Within r²SCAN, a two-dimensional structure of ferrous chloride (in the FeBr2 lattice) is found to have a magnetization M of 1.33 μ_B/atom.

Within PBEsol, KNaVF6 (potassium sodium vanadium fluoride) (F-43m) (+2% equibiaxial strain in (001), other strain components zero) is found to have a magnetization M of 0.11 μ_B/atom.

MgCdNi4O8 (F-43m) was studied in LDA, where its magnetization M equals 0.25 μ_B/atom.

Within vdW-DF-cx, TaVSn2S6TeSe (P3m1) (+1.6% biaxial strain in the (0001) plane) is found to have a magnetization M of 0.10 μ_B/atom.

YFeNi4Se8 (F-43m) (at 6 GPa) was studied in PBE, where its magnetization M equals 0.02 μ_B/atom.

Within r²SCAN, TiNbCrN3 (P-3m1) (P-3m1 order with 0% unlike pairs) is found to have a magnetization M of 0.41 μ_B/atom.

HfVO4 (hafnium vanadium oxide) (I-4m2) was studied in PBE, where its magnetization M equals 0.17 μ_B/atom.

Within LDA, MnFeNi2P2 (Pmn21) is found to have a magnetization M of 0.55 μ_B/atom.